La3B2N5 [#14] by DD-r²SCANH with spin-orbit coupling → smallest vertical gap relative to the band gap E_g, both from DD-r2SCANH 0.08 eV
MgBeTe2 [#122] by DD-r²SCANH with spin-orbit coupling → smallest vertical gap relative to the band gap E_g, both from DD-r2SCANH 0.00 eV
HgBeSe2 [#122] by DD-r²SCANH with spin-orbit coupling → smallest vertical gap relative to the band gap E_g, both from DD-r2SCANH 0.00 eV
Nb2O5 [#5] by DD-r²SCANH with spin-orbit coupling → smallest vertical gap relative to the band gap E_g, both from DD-r2SCANH 0.61 eV
Ag3TaSe4 [#215] by DD-r²SCANH with spin-orbit coupling → smallest vertical gap relative to the band gap E_g, both from DD-r2SCANH 0.45 eV
lanarkite (Pb2O(SO4)) by DD-r²SCANH with spin-orbit coupling → smallest vertical gap relative to the band gap E_g, both from DD-r2SCANH 0.19 eV
Ag3VO4 [I-42m] by DD-r²SCANH with spin-orbit coupling → smallest vertical gap relative to the band gap E_g, both from DD-r2SCANH 0.33 eV
TmCuO2 [#166] by DD-r²SCANH (remark: 4f levels left out) → smallest vertical gap relative to the band gap E_g, both from DD-r2SCANH 0.08 eV